First-principles data

HSEsol gives triclinic SnZnAg2S3Se (P1) a volume of 23.1 Å³/atom.

hybrid DFT (HSE06) predicts that monoclinic TaLuSe4 (P2/c) has a volume of 24.5 Å³/atom.

DFT-PBEsol gives CuAgIn2S4 (I-4) a volume of 22.2 Å³/atom.

DFT (r2SCAN) predicts that trigonal Zn3Cd3S4Se2 (P3m1) has a volume of 23.5 Å³/atom.

DFT-PBEsol gives orthorhombic Be3SO2 (Cmc2_1) a volume of 9.0 Å³/atom.

DFT (r2SCAN) gives cubic Pt3PdZr4Ge4 (P-43m) a volume of 19.5 Å³/atom.

DFT (r2SCAN) predicts that monoclinic NbTiSc2O7 (Cm) has a volume of 13.5 Å³/atom.

EAM (force field) predicts that Ag5Cu (P4/mmm) has a volume of 16.4 Å³/atom.

DFT-PBEsol predicts that orthorhombic Zr2CN (Pmma) has a volume of 12.2 Å³/atom.

DFT (LDA) predicts that YScV2O8 (I-4) has a volume of 10.5 Å³/atom.

DFT-PBEsol gives tetragonal Ru2TiY (P4/mmm) a volume of 16.4 Å³/atom.

SevenNet-0 (machine-learned potential) predicts that trigonal AlZnAu2In (P3m1) has a volume of 19.9 Å³/atom.